In6TaVO8 (Pmm2, orthorhombic) by r²SCAN -> volumetric mass density 5.655 g/cm3, nearest-neighbor distance averaged over all atoms 2.008 Å, a-axis length 5.937 Å, unit-cell edge length b 7.810 Å, lattice constant c 6.642 Å, average distance from V to its 4 nearest neighbors 1.734 Å
ordered Ba0.5Sr0.5O (Cmmm, orthorhombic) by HSE06 -> volumetric mass density 4.284 g/cm3, a-axis length 9.590 Å, unit-cell edge length b 9.972 Å, lattice constant c 4.166 Å, average distance from Ba to its 4 nearest neighbors 2.559 Å, average distance from Sr to its 4 nearest neighbors 2.429 Å
ordered PbHgSe0.5S1.5 (P3m1, trigonal) by HSE06 -> volumetric mass density 7.424 g/cm3, nearest-neighbor distance averaged over all atoms 2.636 Å, a-axis length 8.443 Å, lattice constant c 7.178 Å, average distance from S to its 3 nearest neighbors 2.657 Å, average distance from Se to its 3 nearest neighbors 2.753 Å
Rb2SrSn2S4 (C2/m, monoclinic) by HSE06 -> volumetric mass density 3.716 g/cm3, nearest-neighbor distance averaged over all atoms 2.758 Å, a-axis length 17.84 Å, unit-cell edge length b 4.131 Å, lattice constant c 8.488 Å, lattice angle β of the conventional cell 116.9 deg